wurtzite ZnO (space group P63mc), Cl on O's site next to Na on Zn's site | r2SCAN | lowest energy found relative to the nearest pair (charge 0, 3.23 Å apart): 0.14 eV | lowest energy found relative to the nearest pair (charge 0, 3.79 Å apart): 0.27 eV | lowest energy found relative to the nearest pair (charge 0, 4.57 Å apart): 0.33 eV
monoclinic HfO2, nearest-neighbor Ca_{Hf}–Lu_{Hf} pair | r2SCAN | lowest energy found relative to the nearest pair (charge -3, 4.54 Å apart): -0.12 eV
C (space group Fd-3m, #227), nearest-neighbor P_{C}–Si_{C} pair | r2SCAN | lowest energy found relative to the nearest pair (charge +1, 2.52 Å apart): -2.00 eV | lowest energy found relative to the nearest pair (charge +1, 2.95 Å apart): -1.97 eV | lowest energy found relative to the nearest pair (charge +1, 3.56 Å apart): -1.88 eV
hexagonal GaN, nearest-neighbor O_{N}–V_{N} pair | r2SCAN | lowest energy found relative to the nearest pair (charge +4, 4.5 Å apart): -0.39 eV